First-principles data

| Compound | Space group | Method | Result |
|---|---|---|---|
| ordered Ga0.5Al0.5Sb | R3m, #160 | DFT (r2SCAN) | largest coupling of a longitudinal thickness vibration 0.3 %; largest longitudinal piezoelectric strain coefficient 2.5 pC/N; largest longitudinal piezoelectric stress coefficient 0.21 C/m²; largest transverse coefficient e31,f of a clamped film 0.18 C/m²; largest longitudinal piezoelectric voltage coefficient 19.8 mV m/N; largest harvesting figure e31,f²/ε 0.3 GPa |
| chalcopyrite MgGeAs2 | - | r2SCAN+rVV10 | largest coupling of a longitudinal thickness vibration 0.1 %; largest longitudinal piezoelectric strain coefficient 1.3 pC/N; largest longitudinal piezoelectric stress coefficient 0.10 C/m²; largest transverse coefficient e31,f of a clamped film 0.09 C/m²; largest longitudinal piezoelectric voltage coefficient 11.8 mV m/N; largest harvesting figure e31,f²/ε 0.1 GPa |
| Li4Al3Cr3Sb2O16 | Cm, #8 | r2SCAN+U, with HSE06's ε∞ | largest coupling of a longitudinal thickness vibration 0.4 %; largest longitudinal piezoelectric voltage coefficient 17.5 mV m/N; largest harvesting figure e31,f²/ε 1.5 GPa; largest coupling of a shear thickness vibration 1.0 % |
| half-Heusler NbCoGe | - | DFT (r2SCAN) | largest coupling of a longitudinal thickness vibration 0.4 %; largest longitudinal piezoelectric strain coefficient 2.9 pC/N; largest longitudinal piezoelectric stress coefficient 0.62 C/m²; largest transverse coefficient e31,f of a clamped film 0.61 C/m²; largest longitudinal piezoelectric voltage coefficient 10.2 mV m/N; largest harvesting figure e31,f²/ε 1.3 GPa |
| MoO(PO4) | Cc, #9 | r2SCAN+U, with HSE06's ε∞ | largest coupling of a longitudinal thickness vibration 29.9 %; largest longitudinal piezoelectric voltage coefficient 167.7 mV m/N; largest harvesting figure e31,f²/ε 17.7 GPa; largest coupling of a shear thickness vibration 22.5 % |
| Mg2GaSbN4 | Pc | DFT (r2SCAN) | largest coupling of a longitudinal thickness vibration 6.7 %; largest longitudinal piezoelectric strain coefficient 7.2 pC/N; largest longitudinal piezoelectric stress coefficient 1.24 C/m²; largest transverse coefficient e31,f of a clamped film 1.02 C/m²; largest longitudinal piezoelectric voltage coefficient 72.6 mV m/N; largest harvesting figure e31,f²/ε 11.2 GPa |
| SiTe | Cmc21 | r2SCAN+rVV10 | largest coupling of a longitudinal thickness vibration 1.2 %; largest longitudinal piezoelectric strain coefficient 8.4 pC/N; largest longitudinal piezoelectric stress coefficient 0.40 C/m²; largest transverse coefficient e31,f of a clamped film 0.29 C/m²; largest longitudinal piezoelectric voltage coefficient 63.1 mV m/N; largest harvesting figure e31,f²/ε 0.9 GPa |
| BaSrLuBiO6 | Pc, #7 | DFT (r2SCAN) | largest coupling of a longitudinal thickness vibration 0.4 %; largest longitudinal piezoelectric strain coefficient 2.8 pC/N; largest longitudinal piezoelectric stress coefficient 0.41 C/m²; largest transverse coefficient e31,f of a clamped film 0.37 C/m²; largest longitudinal piezoelectric voltage coefficient 16.4 mV m/N; largest harvesting figure e31,f²/ε 0.8 GPa |